{"formula": "Ni at the Σ7 symmetric tilt GB with (321) boundary plane and [1̄11] rotation axis in fcc Rh", "case": "one solute atom per 0.81 nm²", "xc": "RPBE", "remark": "the same calculation in r2SCAN missed its lab check", "segregation energy from a substitutional site in bulk Rh (negative if bound) (most stable site) [eV]": -0.24}